Computed values

| Crystal | Symmetry | Case | Method | Result |
|---|---|---|---|---|
| HfAl5 | Cmmm | - | DFT-PBEsol | density of states within about 0.2 eV of the Fermi level 0.529 states/eV per atom |
| Be₅Pd | F4̄3m | - | RPA@r²SCAN | energy of formation -0.3 eV/atom |
| Ca₂HfVN₄ | P2/m | keeping the Ca₂HfTaN₄ lattice | DFT-PBEsol | net moment 0.1 μB/atom |
| WRu₂Ni | P4/mmm | keeping the NbRu₂Ni lattice | DFT-r2SCAN | net moment 0.0 μB/atom |